At the DSH level, a neutral Pd interstitial in PbPdF4 [I4/mcm] (24-atom cell) shows a calculated widest gap near the Fermi level of 3.939 eV and a calculated gap between filled and empty levels of 3.939 eV.

According to DFT-LDA, a neutral Ca vacancy in Ca2Ir2Al3 [C2/m] (28-atom cell, from the pure elements) (remark: doubtful: it includes the strain energy of another functional's geometry) has a formation energy of 3.2 eV.